Calculated properties

Q: What does r2SCAN, harmonic give for lead diselenide in Fd-3m?
A: The min. optical phonon freq. at Γ (DFT-r2SCAN, neg. if imag.) is 22 1/cm, the highest q = 0 phonon frequency from the analytic part of the r2SCAN dynamical matrix is 171 1/cm, the ω_min at cell-doubling q-points (r2SCAN, negative if imaginary) is 16 1/cm, the largest imaginary phonon frequency (r2SCAN, given as negative, 0 if none) is 0 1/cm, the highest lattice vibrational frequency from the r2SCAN meta-GGA is 177 1/cm and the average phonon frequency ⟨ω⟩ calculated with r2SCAN is 103 1/cm.

Task: estimate the r2SCAN, harmonic result for scandium rhenium silicide (Sc2ReSi2) in C2/m.
Answer: min. optical phonon freq. at Γ (DFT-r2SCAN, neg. if imag.) 120 1/cm, highest q = 0 phonon frequency from the analytic part of the r2SCAN dynamical matrix 433 1/cm, ω_min at cell-doubling q-points (r2SCAN, negative if imaginary) -38 1/cm, largest imaginary phonon frequency (r2SCAN, given as negative, 0 if none) -38 1/cm and highest lattice vibrational frequency from the r2SCAN meta-GGA 452 1/cm

Q: What does r2SCAN, harmonic give for Co4ZnGa11 intermetallic in P2/m?
A: The min. optical phonon freq. at Γ (DFT-r2SCAN, neg. if imag.) is 52 1/cm, the highest q = 0 phonon frequency from the analytic part of the r2SCAN dynamical matrix is 334 1/cm, the ω_min at cell-doubling q-points (r2SCAN, negative if imaginary) is 32 1/cm, the largest imaginary phonon frequency (r2SCAN, given as negative, 0 if none) is 0 1/cm, the highest lattice vibrational frequency from the r2SCAN meta-GGA is 336 1/cm and the average phonon frequency ⟨ω⟩ calculated with r2SCAN is 167 1/cm.

Task: estimate the r2SCAN, harmonic result for barium lanthanum niobium oxide (Ba2LaNbO6) in C2/m.
Answer: min. optical phonon freq. at Γ (DFT-r2SCAN, neg. if imag.) 64 1/cm, highest q = 0 phonon frequency from the analytic part of the r2SCAN dynamical matrix 763 1/cm, ω_min at cell-doubling q-points (r2SCAN, negative if imaginary) -15 1/cm, largest imaginary phonon frequency (r2SCAN, given as negative, 0 if none) -15 1/cm and highest lattice vibrational frequency from the r2SCAN meta-GGA 765 1/cm

Q: What does r2SCAN, harmonic give for Sr5Ge3 in I4/mcm?
A: The min. optical phonon freq. at Γ (DFT-r2SCAN, neg. if imag.) is 31 1/cm, the highest q = 0 phonon frequency from the analytic part of the r2SCAN dynamical matrix is 200 1/cm, the ω_min at cell-doubling q-points (r2SCAN, negative if imaginary) is -8 1/cm, the largest imaginary phonon frequency (r2SCAN, given as negative, 0 if none) is -8 1/cm and the highest lattice vibrational frequency from the r2SCAN meta-GGA is 200 1/cm.

Task: estimate the r2SCAN, harmonic result for CoGa2Al6 in P-1.
Answer: min. optical phonon freq. at Γ (DFT-r2SCAN, neg. if imag.) 36 1/cm, highest q = 0 phonon frequency from the analytic part of the r2SCAN dynamical matrix 422 1/cm, ω_min at cell-doubling q-points (r2SCAN, negative if imaginary) -55 1/cm, largest imaginary phonon frequency (r2SCAN, given as negative, 0 if none) -55 1/cm and highest lattice vibrational frequency from the r2SCAN meta-GGA 422 1/cm

Task: estimate the r2SCAN, harmonic result for alpha-zinc orthovanadate.
Answer: min. optical phonon freq. at Γ (DFT-r2SCAN, neg. if imag.) 100 1/cm, highest q = 0 phonon frequency from the analytic part of the r2SCAN dynamical matrix 899 1/cm, ω_min at cell-doubling q-points (r2SCAN, negative if imaginary) 65 1/cm, largest imaginary phonon frequency (r2SCAN, given as negative, 0 if none) 0 1/cm, highest lattice vibrational frequency from the r2SCAN meta-GGA 930 1/cm and average phonon frequency ⟨ω⟩ calculated with r2SCAN 371 1/cm

Q: What does r2SCAN, harmonic give for zirconium cobalt nitride (Zr6Co2N) in C2/m?
A: The min. optical phonon freq. at Γ (DFT-r2SCAN, neg. if imag.) is 83 1/cm, the highest q = 0 phonon frequency from the analytic part of the r2SCAN dynamical matrix is 488 1/cm, the ω_min at cell-doubling q-points (r2SCAN, negative if imaginary) is 35 1/cm, the largest imaginary phonon frequency (r2SCAN, given as negative, 0 if none) is 0 1/cm, the highest lattice vibrational frequency from the r2SCAN meta-GGA is 494 1/cm and the average phonon frequency ⟨ω⟩ calculated with r2SCAN is 189 1/cm.

Q: What does r2SCAN, harmonic give for magnesium zinc sulfide (MgZn2S3) in Cmc2_1?
A: The min. optical phonon freq. at Γ (DFT-r2SCAN, neg. if imag.) is 75 1/cm, the highest q = 0 phonon frequency from the analytic part of the r2SCAN dynamical matrix is 353 1/cm, the ω_min at cell-doubling q-points (r2SCAN, negative if imaginary) is 59 1/cm, the largest imaginary phonon frequency (r2SCAN, given as negative, 0 if none) is 0 1/cm, the highest lattice vibrational frequency from the r2SCAN meta-GGA is 393 1/cm and the average phonon frequency ⟨ω⟩ calculated with r2SCAN is 224 1/cm.

Q: What does r2SCAN, harmonic give for Ho4As3S in I4/mmm?
A: The min. optical phonon freq. at Γ (DFT-r2SCAN, neg. if imag.) is 80 1/cm, the highest q = 0 phonon frequency from the analytic part of the r2SCAN dynamical matrix is 245 1/cm, the ω_min at cell-doubling q-points (r2SCAN, negative if imaginary) is 58 1/cm, the largest imaginary phonon frequency (r2SCAN, given as negative, 0 if none) is 0 1/cm, the highest lattice vibrational frequency from the r2SCAN meta-GGA is 248 1/cm and the average phonon frequency ⟨ω⟩ calculated with r2SCAN is 148 1/cm.

Q: What does r2SCAN, harmonic give for barium zirconium oxide (Ba6ZrO8) in Fm-3m?
A: The min. optical phonon freq. at Γ (DFT-r2SCAN, neg. if imag.) is 26 1/cm, the highest q = 0 phonon frequency from the analytic part of the r2SCAN dynamical matrix is 544 1/cm, the ω_min at cell-doubling q-points (r2SCAN, negative if imaginary) is 34 1/cm, the largest imaginary phonon frequency (r2SCAN, given as negative, 0 if none) is 0 1/cm, the highest lattice vibrational frequency from the r2SCAN meta-GGA is 544 1/cm and the average phonon frequency ⟨ω⟩ calculated with r2SCAN is 211 1/cm.

Q: What does r2SCAN, harmonic give for cesium scandium molybdate in P-3m1?
A: The min. optical phonon freq. at Γ (DFT-r2SCAN, neg. if imag.) is 17 1/cm, the highest q = 0 phonon frequency from the analytic part of the r2SCAN dynamical matrix is 986 1/cm, the ω_min at cell-doubling q-points (r2SCAN, negative if imaginary) is 18 1/cm, the largest imaginary phonon frequency (r2SCAN, given as negative, 0 if none) is 0 1/cm, the highest lattice vibrational frequency from the r2SCAN meta-GGA is 990 1/cm and the average phonon frequency ⟨ω⟩ calculated with r2SCAN is 355 1/cm.

Q: What does r2SCAN, harmonic give for ditantalum silicide in I4/mcm (element: Ta)?
A: The min. optical phonon freq. at Γ (DFT-r2SCAN, neg. if imag.) is 109 1/cm, the highest q = 0 phonon frequency from the analytic part of the r2SCAN dynamical matrix is 436 1/cm, the ω_min at cell-doubling q-points (r2SCAN, negative if imaginary) is 64 1/cm, the largest imaginary phonon frequency (r2SCAN, given as negative, 0 if none) is 0 1/cm, the highest lattice vibrational frequency from the r2SCAN meta-GGA is 446 1/cm and the average phonon frequency ⟨ω⟩ calculated with r2SCAN is 221 1/cm.

Task: estimate the r2SCAN+rVV10, harmonic result for BiSb3Se6 in P2_1/m.
Answer: min. optical phonon freq. at Γ (DFT-r2SCAN, neg. if imag.) 17 1/cm, highest q = 0 phonon frequency from the analytic part of the r2SCAN dynamical matrix 225 1/cm, ω_min at cell-doubling q-points (r2SCAN, negative if imaginary) 11 1/cm, largest imaginary phonon frequency (r2SCAN, given as negative, 0 if none) 0 1/cm, phonon cut-off frequency from r2SCAN including dispersion interactions 229 1/cm and average phonon frequency ⟨ω⟩ calculated with r2SCAN 113 1/cm